DFT results

Compound & Case & Theory & Remark & Shortest bond length Ti-Si [Å] & Longest bond length Ti-Si [Å] & Bond length Ti-O (to the adsorbate) [Å] & Bond length Ti-C (to the adsorbate) [Å] \\
\hline
bare C54-TiSi2(001) & surface Ti atom (bonded to 6 Si, and to O and C of the adsorbate; 0.1 Å above the adsorbate-free surface's top heavy atom) beside intact adsorbed CO, coverage 0.64 per nm² & r2SCAN+rVV10 & the thin slab distorts; the surface is metastable, as it has a lower form & 2.62 & 2.86 & 1.96 & 2.19 \\